Calculated properties

Task: estimate the HSE06+D3 result for SeS in P1 ((001) biaxial strain, ε$_{∥}$ = +3%, ε$_{⊥}$ = 0).
Answer: calculated band gap 2.8 eV

Task: estimate the mTASK result for Cu$_{2}$CdO$_{4}$ (copper cadmium oxide) in I4$_{1}$/a ((001)-plane biaxial strain: +3%).
Answer: calculated band gap 0.8 eV

Task: estimate the vdW-DF3-opt2 result for Zn$_{2}$LaAuTe$_{4}$ (zinc lanthanum gold telluride) in P2/m.
Answer: calculated band gap 0.0 eV

Q: What does HSEsol give for the Ba-Ca-Mg-Bi compound BaCaMg$_{4}$Bi$_{4}$ in Cmme?
A: The calculated band gap is 0.4 eV.